Calculated properties

K2S2O6 in P321 / DFT (r2SCAN) / refractive indices for light polarised (across c) 1.458 / refractive indices for light polarised (along c) 1.519; vs expt.: refractive index 1.444 (single crystal, at 1709 nm, in the basal plane, 298 K), refractive index 1.498 (at 1709 nm, along c)
PtSnSe in P213 / DFT (r2SCAN) / mean on site force constant (Pt) 208 N/m / mean on site force constant (Sn) 171 N/m / mean on site force constant (Se) 145 N/m
Ba$_3$(AsO$_4$)$_2$ in R-3m, n-type conduction / HSE06 with spin–orbit coupling / Seebeck coefficient at 600 K (doping 1e+18 per cm³) -468 μV/K / Seebeck coefficient at 600 K (doping 1e+19 per cm³) -274 μV/K / Seebeck coefficient at 600 K (doping 1e+20 per cm³) -107 μV/K
PdSe2 in Pa-3 / DFT (r2SCAN) / plasma energy 3.5 eV / root mean square Fermi speed 0.39 ×10⁶ m/s / states of both spins at Fermi level 0.62 per eV per atom / electron phonon coupling lambda 0.84 / transport electron phonon coupling 0.82 / phonon energy below which half of the transport coupling lies 12 meV
Fe(H$_2$PO$_4$)$_2$·2H$_2$O in P2$_1$/c / r2SCAN+U+rVV10 / rms displacement along one axis at 298 K (Fe) 0.095 Å / rms displacement along one axis at 298 K (H) 0.164 Å / rms displacement along one axis at 298 K (P) 0.098 Å / rms displacement along one axis at 298 K (O) 0.128 Å
MgTiN2 in Pnma, holes / HSE06 with spin–orbit coupling / Seebeck coefficient at 300 K (doping 1e+18 per cm³) 395 μV/K / Seebeck coefficient at 300 K (doping 1e+19 per cm³) 205 μV/K / Seebeck coefficient at 300 K (doping 1e+20 per cm³) 66 μV/K
CaGaAlSe$_4$ in P4/nbm, T = 300 K / r2SCAN+rVV10 / lattice thermal conductivity (a) 1.8 W/(m K) / lattice thermal conductivity (b) 1.8 W/(m K) / lattice thermal conductivity (c) 3.9 W/(m K)
AgGaGeSe4 in I-4, at 600 K / r2SCAN+rVV10 / frequency below which heat is carried (50%) 25 cm-1 / frequency below which heat is carried (90%) 68 cm-1
Al$_2$(Se$_2$O$_5$)(SeO$_3$)$_2$ in Pc / DFT (r2SCAN) / rms displacement at 298 K (O, a) 0.100 Å / rms displacement at 298 K (O, b) 0.098 Å / rms displacement at 298 K (O, c) 0.095 Å
YWB$_4$ in Pbam / DFT (r2SCAN) / static dielectric constant 35.0
ordered AlAs$_{0.5}$P$_{0.5}$ in P-4m2, holes / r2SCAN with spin–orbit coupling / highest power factor over relaxation time (300 K) 14 ×10¹⁰ W/(m K² s) / highest power factor over relaxation time (600 K) 48 ×10¹⁰ W/(m K² s) / highest power factor over relaxation time (900 K) 89 ×10¹⁰ W/(m K² s)
wurtzite CuI / r2SCAN+rVV10 / rms displacement along one axis at 0 K (Cu) 0.057 Å / rms displacement along one axis at 0 K (I) 0.042 Å
Ba$_2$AgO$_2$F in R-3m / DFT (r2SCAN) / strongest infrared line 303 cm-1 / strongest infrared line's intensity 1073 km/mol / total infrared intensity 2260 km/mol / highest polar longitudinal frequency 585 cm-1
Sr$_3$SiO$_5$ in P4/ncc / DFT (r2SCAN) / static dielectric constant 13.0
Pd$_2$F$_5$ in C2/c / DFT (r2SCAN) / formation energy -1.40 eV/atom
RbB3O5 in P212121 / DFT (r2SCAN) (remark: without LO-TO splitting) / highest zone-center phonon frequency 1497 cm-1